Q: What does DD-PBE0 give for O-vacancy defect in a-In-Ga-Sn-O of metal composition In:Ga:Sn = 4:1:1 (atomic) (remark: a learned potential made the glass; not checked against measurements; leaves out sites that trap nothing; some of its traps are shallow in r2SCAN, and may ionise in a larger cell)?
A: The standard deviation over sites of the transition level (+2/0) is 0.48 eV, the standard deviation over sites of the transition level (+2/0, after any downhill hop at each charge) is 0.48 eV and the standard deviation over sites of the transition level (+2/0, with both charges kept at one site) is 0.29 eV.

Q: What does r2SCAN ΔSCF on r2SCAN+rVV10 geometries give for an N atom (in C10H26MoN3O; bonded to C and Mo) of the adsorbed product of the step O-Mo(NtBu)2(NMe2)* + H2O → O-Mo(NtBu)(NHtBu)(NMe2)(OH)* (earlier: Mo(NtBu)2(NMe2)2 binds at O-H and loses NMe2 as HNMe2) on low-cristobalite SiO2 (101) facet terminated by single silanols at 4.9/nm² (coverage 0.61 per nm²) (remark: its lab check passed, but had no case like this; the product may have lower forms)?
A: The core-level N 1s binding energy (from the vacuum level of the adsorbate-free surface, calibrated to one measured line) is 403.75 eV.

Task: estimate the PW6B95-D3(BJ)//ωB97X-D3(BJ) result for the gas-phase proton-transfer reaction SiH2Cl2 + CH3CH2OH → SiH2ClOCH2CH3 + HCl (remark: the same calculation in ωB97M-V missed its lab check on activation energies; part of the path wasn't followed, so the barrier may be higher).
Answer: activation enthalpy at 298 K (from separated reactants, singlet path) 29.8 kJ/mol

Task: estimate the HSE06 on r2SCAN+rVV10 geometries result for planar-constrained hexagonal h-Al0.75Sc0.25N doped with Zr on 6.25% of cation sites and charge-balanced by 2.08% cation vacancies (clamped to the wurtzite phase's (0001) plane at -1% biaxial strain, one quasi-random Al32Sc12Zr3N48 cell) (remark: not checked against measurements).
Answer: energy relative to the wurtzite film 253.3 meV per formula unit